Computed values

crystal & system & functional & remark & energy released on relaxing charge state -1 from the equilibrium geometry of charge state -2 to its own [eV] & Huang–Rhys factor in charge state -1, starting from the geometry of charge state -2 & effective vibrational quantum ħΩ at charge -1 along the generalized coordinate Q between charge states -1 and -2 [meV] & energy released on relaxing charge state -2 from the equilibrium geometry of charge state -1 to its own [eV] & Huang–Rhys factor in charge state -2, starting from the geometry of charge state -1 & effective vibrational quantum ħΩ at charge -2 along the generalized coordinate Q between charge states -1 and -2 [meV] \\
\hline
AlN & point defect $\mathrm{Tc_{Al}}$, net magnetization 5 μB (q = -1), 4 μB (q = -2) & DD-r²SCAN & such values missed their lab check & 0.92 & 30 & 25 & 0.71 & 22 & 25 \\